| Crystal | Symmetry | System | Theory | Result |
|---|---|---|---|---|
| ordered Si₀.₅Ge₀.₂₅Sn₀.₂₅ | #187 | (0001) biaxial strain, ε_∥ = +2.4%, ε_⊥ = 0 | PET-MAD-S 1.6 (machine-learned potential) | strain energy 13.28 meV atom⁻¹; average in-plane stress (tensile positive) 3.474 GPa |
| Ti₂CSn MAX phase | - | strained +0.75% in shear between [11-20] and [1-100] | r²SCAN | strain energy 0.239 meV atom⁻¹; shear stress σ_s 0.704 GPa |